DFT results

[r2SCAN meta-GGA] As2 Ba1 Ta2 (I4/mmm): calculated band gap in the presence of spin-orbit coupling = 0.00 eV
[r2SCAN meta-GGA] Co1 K1 Se3 Ta1 (P2_1/m): calculated band gap in the presence of spin-orbit coupling = 0.00 eV
[HSE06 hybrid DFT] Ba10 Cu1 O30 W5 Zn4 (C2/m): calculated band gap in the presence of spin-orbit coupling = 3.43 eV
[HSE06 hybrid DFT] Td-niobium iridium tetratelluride: calculated band gap in the presence of spin-orbit coupling = 0.00 eV
[r2SCAN+rVV10] Bi2 Pd1 Sr2 (C2/m): calculated band gap in the presence of spin-orbit coupling = 0.00 eV
[r2SCAN meta-GGA] Hf4 N3 (R3m): calculated band gap in the presence of spin-orbit coupling = 0.00 eV
[r2SCAN meta-GGA] Au5 Ba2 Ga3 (P-4m2): calculated band gap in the presence of spin-orbit coupling = 0.00 eV
[r2SCAN meta-GGA] Al1 Au5 (Cmmm): calculated band gap in the presence of spin-orbit coupling = 0.00 eV
[HSE06 hybrid DFT] As4 Ba3 Pt2 (C2/m): calculated band gap in the presence of spin-orbit coupling = 0.00 eV
[r2SCAN meta-GGA] In5 Ir1 Pu1 (P4/mmm): calculated band gap in the presence of spin-orbit coupling = 0.00 eV
[r2SCAN meta-GGA] Ag1 Ga1 In1 Sn1 (Pmm2): calculated band gap in the presence of spin-orbit coupling = 0.00 eV
[r2SCAN+rVV10] Mg1 Sb2 (Immm): calculated band gap in the presence of spin-orbit coupling = 0.00 eV